Within r²SCAN, Mg3TaIr4 (#123) is found to have a magnetic moment per atom of 0.00 μB per atom.

A dilute Pt impurity in Nb5Si3 (#193) was studied in r²SCAN, where its solution energy of Pt relative to its pure element equals -0.80 eV, its Pt dissolution enthalpy under solute-saturated conditions equals 0.36 eV and its change in crystal volume on incorporating a single platinum impurity equals 3.6 Å^3.